DFT results

formula; system; theory; remark; energy (enthalpy) relative to AbBcBbA BcCaCcB stacking [meV per unit cell]; vertical separation between the closest atomic planes of neighboring layers [Å]
a parallel bilayer of WSi2N4 in AbBcBbA AbBcBbA stacking; under a vertical pressure of 2 GPa, sites lettered from the bottom, anions in capitals; optB86b-vdW; not checked against measurements; 100.37; 3.259